* ZrSi$_2$ (No. 63), vacancy-mediated migration of Sn, on Si's site, paired with a Si vacancy, axes c < a < b: optB86b-vdW on r²SCAN geometries (remark: not checked against measurements; activation energies built on it missed their lab check) migration barrier within the (010) plane 0.88 eV, upper bound on the barrier to 3D long-range migration, E$_m$ 2.31 eV, highest saddle-point energy for solute jumps, relative to the most stable solute–vacancy pair 0.46 eV
* Co atom inserted into amorphous GeSe, E$_F$ − E$_{VBM}$ = E$_g$/2: r2SCAN (remark: not checked against measurements; a learned potential made the glass; an electronic state is unsure) most stable charge state 0.00 e